First-principles data

With r2SCAN, we obtain for Ca$_3$Sn$_5$ (Cmcm) a formation enthalpy of -0.6 eV/atom.
With r2SCAN, we obtain for TiCuAl (Cmcm) a formation enthalpy of -0.4 eV/atom.
Calculations on CaMgAsBr (R-3m) with r2SCAN+rVV10 yield a formation enthalpy of -1.6 eV/atom.
Calculations on Sc2TaRu3 (Cmmm) with r2SCAN yield a formation enthalpy of -0.7 eV/atom.